Calculated properties

With HSE06, we obtain for a regular Si atom (as a self-trapping site) near the interface of SiO2 on the polar faces of 4H-SiC (model 3) (2.6 Å into the amorphous SiO2 from interface 1, the Si face, (0001), of 4H-SiC against SiO2, at a site bonded to 4 O) (remark: one site in one model; one charge is only metastable; this method missed its lab check) an E_t − E_v (0/-1), 4H-SiC of 4.85 eV, an E_C − E(0/-1) for 4H-SiC of -1.72 eV, a 0/-1 CTL referenced to the VBM of amorphous SiO2 of 7.45 eV and an E_CBM(a-SiO2) − ε(0/-1) of 0.02 eV.